formula  symmetry  theory  atomic volume [Å³/atom]
Sr3Au4Sn4  Immm  r2SCAN  26.8
Na₂PuTiSe₄  P2/m, monoclinic  r2SCAN  23.9
Zn2In2Se5  R3m  r2SCAN+rVV10  25.1
Y3VFe8  R3m  r2SCAN  15.8
CrFe₃P₄  Pm, monoclinic  r2SCAN  11.7
Ca₂MgZn₂  Cmmm, orthorhombic  r2SCAN  25.5
ordered Ta₀.₅Nb₂.₅Mo₂  P4/mmm, tetragonal  r2SCAN  16.9
MgRhIrZn  F4̄3m, cubic  r2SCAN  14.0